orthorhombic BaAuSn intermetallic (Pnma, #62) / HISS / calculated energy band gap: 0.00 eV
MgAl2Se2S2 (C2), 1 + 1 superlattice / B3LYP / calculated energy band gap: 4.35 eV